According to rSCAN, As$_{2}$Ga$_{7}$N$_{2}$P$_{3}$ in Imm2 has an atomic volume of 18 Å³/atom.

According to PET-MAD-S 1.6 (machine-learned potential), Cu2ZnZrSe4 in I-42m has an atomic volume of 23 Å³/atom.